amorphous SiO2 with 4.1 OH/nm², band of the C-C stretch of CH3 bonded to C (mixed with the N-C stretch of CH2 bonded to C and N; the lower in wavenumber of 2 such; one mode per cell) at the reacting site after the step O-H* + (O)2Hf(NEtMe)2* → (O)3Hf(NEtMe)* + HNEtMe (earlier: Hf(NEtMe)4 binds at O-H and loses NEtMe as HNEtMe, then the grafted group loses NEtMe as HNEtMe to another O-H), simulation cell of 1.5 nm² by r²SCAN+rVV10 (remark: one small patch, and a learned potential made the glass; the product may have lower forms) → mean length of the stretching bonds 1.522 Å, Cartesian force constant between the bond's two atoms (along the bond) 18.0 eV/Å², share of the named motion in the band 28 %